First-principles data

[PBEsol] trigonal Nb₈Li₅O₁₆ (P3̄m1): formation energy = -2.47 eV atom⁻¹
[r²SCAN] tetragonal Ba₄CaH₄(CN₂)₃ (P4/mbm): formation energy = -0.82 eV atom⁻¹
[r²SCAN] cubic BeIrTi₂ (Fm3̄m): mean atomic volume = 14.1 A^3/atom
[r²SCAN] tetragonal EuLiN (P4₂/mmc): formation energy = -0.77 eV atom⁻¹
[HSE06] rhombohedral V₂CrAlO₆ (R3): computed minimum direct energy gap = 3.02 eV, ρ = 4.81 g/cm3, E_compound − E_competing phases = 17 meV atom⁻¹
[r2SCAN+rVV10] KGaBr4 (R3c): shear modulus G = 3 GPa, E-modulus = 9 GPa
[HSE06] orthorhombic Al₂ZnGeAs₄ (P222₁): computed minimum direct energy gap = 1.32 eV, ρ = 4.47 g/cm3
[a search for surface states (r2SCAN)] trigonal SrGe₄O₉ (P321) (remark: a learned potential puts a cut that couldn't be used 0.25 J/m² lower): computed extent of unoccupied surface states into the band gap = 0.02 eV, computed energy by which filled surface states extend into the bandgap = 1.15 eV, computed combined extension of occupied and unoccupied surface states into the gap = 1.17 eV
[r2SCAN+U] rhombohedral MnCoO₂ (R3̄m): overpotential for the oxygen evolution reaction (OER) = 0.35 V, ΔG(OH* → O*) = 1.58 eV, OH adsorption free energy = 1.34 eV, absolute deviation of ΔG_O − ΔG_OH from 1.6 eV = 0.02 eV
[r²SCAN] rhombohedral CuNdO₃ (R3̄c): shear modulus G = 88 GPa, E-modulus = 228 GPa
[HSE06] cubic SnTe₃O₈ (Ia3̄): formation energy = -1.14 eV atom⁻¹ [experiment: formation enthalpy -1613.7 kJ/mol (cubic, 296 K, Knudsen effusion mass spectrometry)]
[r²SCAN] tetragonal Ti₂BN (I4₁/amd): shear modulus G = 149 GPa, E-modulus = 371 GPa
[r2SCAN+rVV10] RbZr2OTe2 (P-3m1): formation energy = -1.42 eV atom⁻¹
[r²SCAN] tetragonal Sc₄Se₅ (I4/m): shear modulus G = 48 GPa, E-modulus = 118 GPa
[r²SCAN] orthorhombic LaScO3 (Pnma), (100) surface: surface energy = 1.24 J m-2
[r2SCAN+rVV10] NaLi3TiTeSe3 (Pnma): net magnetization = 0.00 μ_B/atom
[r²SCAN] monoclinic TiBaSiO₅(001) slab (P2₁/c): surface energy = 0.33 J m-2
[r²SCAN] tetragonal Al₃Co₄Ta(100) slab (I4/mmm): workfunction = 4.69 eV
[r²SCAN] rhombohedral InSc₃O₆ (R3) (remark: without LO-TO splitting): highest optical phonon frequency at Γ = 642 1/cm
[r²SCAN] cubic NbHf₃C₄ (Pm3̄m): ρ = 11.56 g/cm3, E_compound − E_competing phases = 9 meV atom⁻¹, cohesive energy = 7.98 eV atom⁻¹, density of states at the Fermi level = 0.19 per eV per atom
[r²SCAN] orthorhombic VAgO₃ (Cmcm): formation energy = -1.80 eV atom⁻¹
[r²SCAN] Sc2Si3S (Cmcm): formation energy = -0.88 eV atom⁻¹
[r²SCAN] monoclinic La₄Ca₇Ge₆ (C2/m): shear modulus G = 27 GPa, E-modulus = 67 GPa
[PBEsol] cubic Ru₃Ta (Pm3̄m): mean atomic volume = 14.3 A^3/atom
[LDA] orthorhombic Al₈BeMg₅Si₆C₁₅ (Cmcm): net magnetization = 0.00 μ_B/atom
[r2SCAN+rVV10] ThTe4 (P4/nbm), (001) surface: ionisation energy = 5.43 eV
[r²SCAN] triclinic Al₆Ga₅Mg₂Li₁₁O₂₄ (P1): formation energy = -2.63 eV atom⁻¹
[G0W0 from r2SCAN] rhombohedral Sn₃Pb₇Au₃Pt₇Sc₃Th₇ (R3m), start: r²SCAN: G0W0-corrected r2SCAN minimum direct band gap = 0.60 eV, ΔEg (direct minus fundamental, G0W0 from r²SCAN) = 0.09 eV
[r2SCAN+rVV10] monoclinic B₉C₂N₉ (Pm): bulk modulus K = 148 GPa
[r²SCAN] triclinic La₂Si₂O₇ (P1̄): ρ = 4.80 g/cm3, cohesive energy = 6.80 eV atom⁻¹ [experiment: La2Si2O7 (type G (pseudo-orthorhombic, P21/n), P21/c): density 4.71 g/cm³ (powder, X-ray density)]
[r²SCAN] rhombohedral TcMoW₂TaO₁₅ (R3c): formation energy = -2.13 eV atom⁻¹
[r²SCAN] monoclinic WSnNaCs₄O₃F₉(112) slab (P2₁/m): surface energy = 0.22 J m-2